{"compound": "Co2Ge4La3", "space_group": "C2/m", "method": "r²SCAN", "D(EF) [per eV per atom]": 0.52}
{"compound": "AuP2", "space_group": "C2/c", "method": "r²SCAN", "D(EF) [per eV per atom]": 0.39}
{"compound": "B7TaY3", "space_group": "Cmcm", "method": "r²SCAN", "D(EF) [per eV per atom]": 0.30}
{"compound": "AuN2Ni6Zn", "space_group": "Fm-3m", "method": "r²SCAN", "D(EF) [per eV per atom]": 0.82}
{"compound": "CaNi2O4", "space_group": "Cmcm", "method": "r2SCAN+U", "D(EF) [per eV per atom]": 0.17}
{"compound": "AgHfTi", "space_group": "P4/nmm", "method": "r²SCAN", "D(EF) [per eV per atom]": 0.52}
{"compound": "C3OS4Y8", "space_group": "R-3m", "method": "r²SCAN", "D(EF) [per eV per atom]": 0.21}
{"compound": "RhPt2Zn4", "space_group": "I4/mmm", "method": "r²SCAN", "D(EF) [per eV per atom]": 0.26}